With r²SCAN+rVV10, we obtain for polar orthorhombic (Pca21) ZrO₂ with Eu on 12.5% of the cation sites and compensating vacancies on 3.12% of the O sites (no applied stress, one SQS realization with cell contents Zr₂₈Eu₄O₆₂) (remark: a more distorted form of the stress-free polar phase is lower) a Eu effective coordination number of 6.9, an average bond length of Eu of 2.343 angstrom, a Zr effective coordination number of 6.5, an average bond length of Zr of 2.138 angstrom, an O effective coordination number of 3.3 and an average bond length of O of 2.151 angstrom.